DFT results

Rb3PbMn2F9 in P4/mmm was studied in PBE+U, where its energy of formation equals -2.90 eV per atom.
GeO2 in Fm-3m was studied in LDA, where its energy of formation equals -1.43 eV per atom. In experiments on GeO2 (amorphous), the formation enthalpy is -128.3 kcal/mol (298 K, glass).
WZrS2Te2 in P-6m2 was studied in optB88-vdW, where its energy of formation equals -0.71 eV per atom.
FeCoCdPb in P4mm was studied in GGA-PBEsol, where its energy of formation equals 0.52 eV per atom.
Within LDA, WTaS3Se in P3m1 (remark: doubtful: it includes the strain energy of another functional's geometry) is found to have an energy of formation of -0.99 eV per atom.
HgZnSeTe in P3m1 was studied in PET-MAD-S 1.6 (machine-learned potential), where its energy of formation equals -0.45 eV per atom.
Within rev-vdW-DF2, Re2S4Cl5 in P1 is found to have an energy of formation of -0.50 eV per atom.
WFe2 in P63/mmc was studied in GGA-PBEsol (remark: doubtful), where its energy of formation equals -0.09 eV per atom.
CuInTe2 in P-4m2 was studied in PBE+D3(BJ), where its energy of formation equals -0.06 eV per atom. In experiments on CuInTe2 (I-42d), the formation enthalpy is -107.1 kJ/mol, or -0.2775 eV/atom.
Within SCAN, GeSe in F-43m (remark: doubtful: it includes the strain energy of another functional's geometry) is found to have an energy of formation of 0.11 eV per atom. Experiment gives GeSe (Pnma) a formation enthalpy of -50.3 kJ/mol (298.15 K).
ordered Sn0.125Ge0.875Se in Cm was studied in r2SCAN+rVV10, where its energy of formation equals -0.24 eV per atom.
Within PET-MAD-S 1.6 (machine-learned potential), MgInSe2I in P2/m is found to have an energy of formation of -0.81 eV per atom.